CH$_{3}$NH$_{2}$ on the (101) face of Al/Cu-terminated θ-CuAl$_{2}$ | detailed balance with unit sticking on optB88-vdW//rev-vdW-DF2 (remark: the same calculation in rev-vdW-DF2 missed its lab check on binding energies) | log10 of the desorption rate constant in s⁻¹ (200 °C): 5.9 | log10 of the desorption rate constant in s⁻¹ (300 °C): 7.7 | log10 of the desorption rate constant in s⁻¹ (400 °C): 8.9